Simulation summary

Crystal  Method  Remark  Thermochemical threshold energy at 0 K [eV]
the gas-phase ion-pair formation e⁻ + SeH(NMe2) → Se(NMe2)⁺ + H⁻ + e⁻  B2GP-PLYP-D3(BJ)//ωB97X-D3(BJ)  not checked against measurements  9.75
gas-phase dissociative electron attachment e⁻ + AlMe2(OCH2CF3) → AlMe2⁻ + OCH2CF3  B2GP-PLYP-D3(BJ)//ωB97X-D3(BJ)  not checked against measurements  4.41